DFT results

Within HSE, orthorhombic CaSrGe (No. 62) is found to have a calculated band-gap energy of 0.9 eV.
Within HSE, C6H7NO5 (P-1) is found to have a calculated band-gap energy of 4.2 eV.
Within HSE, TlCeZnTe3 (Cmcm) is found to have a calculated band-gap energy of 2.2 eV.
Within HSE, NpOS (P4/nmm) is found to have a calculated band-gap energy of 0.4 eV.
RbPu2F7 (Cmmm) was studied in r²SCAN, where its calculated band-gap energy equals 1.1 eV.
cubic FeNa₄Cl₆F (No. 216) was studied in HSE, where its calculated band-gap energy equals 3.2 eV.
monoclinic Cr₃O₅ (No. 15) was studied in r²SCAN+U, where its calculated band-gap energy equals 0.0 eV.
Within HSE, monoclinic HCFC-31 (No. 4) is found to have a calculated band-gap energy of 7.8 eV.
Within r²SCAN, monoclinic YCa₅ (No. 10) is found to have a calculated band-gap energy of 0.0 eV.
Within r²SCAN, monoclinic TcBa₂K₃O₆ (No. 12) is found to have a calculated band-gap energy of 0.4 eV.
Within HSE, trigonal Cd₂MgP₂ (No. 164) is found to have a calculated band-gap energy of 0.9 eV.
Within HSE, hexagonal Ta₂Sr₄O₉ (No. 176) is found to have a calculated band-gap energy of 5.9 eV. As measured, Ta2Sr4O9 (cubic) has a band gap of 4.81 eV (powder).
Within r²SCAN, tetragonal Ni₈P (No. 139) is found to have a calculated band-gap energy of 0.0 eV.
hexagonal Zn₄OF₆ (No. 186) was studied in HSE, where its calculated band-gap energy equals 4.4 eV.
Within HSE, trigonal Ta₂MnRa₃O₉ (No. 164) is found to have a calculated band-gap energy of 4.0 eV.
Ba9Ge3N2 (P-3m1) was studied in r²SCAN, where its calculated band-gap energy equals 0.0 eV.
Within r²SCAN, cubic IrVTaTi (No. 216) is found to have a calculated band-gap energy of 0.0 eV.
Within HSE, monoclinic AuNa₃K₂O₄ (No. 12) is found to have a calculated band-gap energy of 3.3 eV.
CaIn (Cmmm) was studied in r²SCAN, where its calculated band-gap energy equals 0.0 eV.
Within HSE, monoclinic BiDy₂K₃Te₆ (No. 12) (remark: 4f levels left out) is found to have a calculated band-gap energy of 2.7 eV.
Within HSE, orthorhombic Au₅LaGe₂ (No. 71) is found to have a calculated band-gap energy of 0.0 eV.
Within HSE, orthorhombic NpIn₂SbO₈ (No. 65) is found to have a calculated band-gap energy of 3.1 eV.
Within GW (G₀W₀@r²SCAN), monoclinic FeCa₂N₂ (No. 12) is found to have a calculated band-gap energy of 1.3 eV.
orthorhombic FeCmO₃ (No. 62) was studied in HSE, where its calculated band-gap energy equals 3.7 eV.